## C₁₆H₁₂N₂S (space group P1̄)
r2SCAN+rVV10 results
mean Bader basin volume (C): 10.3 Å³
mean Bader basin volume (H): 6.7 Å³
mean Bader basin volume (N): 19.1 Å³
mean Bader basin volume (S): 24.9 Å³

## Ba₃Au₂Al₇ (space group R3̄m)
r2SCAN meta-GGA results
mean Bader basin volume (Ba): 26.1 Å³
mean Bader basin volume (Au): 30.5 Å³
mean Bader basin volume (Al): 20.5 Å³

## Y₂Pt₃ZnSn₄ (space group P4̄m2)
r2SCAN meta-GGA results
mean Bader basin volume (Y): 17.2 Å³
mean Bader basin volume (Pt): 26.8 Å³
mean Bader basin volume (Zn): 15.7 Å³
mean Bader basin volume (Sn): 21.2 Å³

## TiTaPt6 (space group P4/mmm)
r2SCAN meta-GGA results
mean Bader basin volume (Ti): 9.1 Å³
mean Bader basin volume (Ta): 11.7 Å³
mean Bader basin volume (Pt): 17.1 Å³

## CaLa2Pt (space group R3m)
r2SCAN meta-GGA results
mean Bader basin volume (Ca): 38.2 Å³
mean Bader basin volume (La): 39.3 Å³
mean Bader basin volume (Pt): 35.1 Å³

## CsLiYCl5 (space group C2/c)
r2SCAN+rVV10 results
mean Bader basin volume (Cs): 38.4 Å³
mean Bader basin volume (Li): 3.9 Å³
mean Bader basin volume (Y): 13.9 Å³
mean Bader basin volume (Cl): 36.5 Å³

## Sr8Fe8O23 (space group I4/mmm)
r2SCAN+U results
mean Bader basin volume (Sr): 15.2 Å³
mean Bader basin volume (Fe): 7.2 Å³
mean Bader basin volume (O): 12.2 Å³

## ThRhAl (space group P-62m)
r2SCAN meta-GGA results
mean Bader basin volume (Th): 22.3 Å³
mean Bader basin volume (Rh): 26.7 Å³
mean Bader basin volume (Al): 12.6 Å³